DFT results

Task: estimate the r2SCAN meta-GGA result for V$_5$TlS$_8$ (space group Cm) (remark: without LO-TO splitting).
Answer: highest zone-center phonon 401 cm-1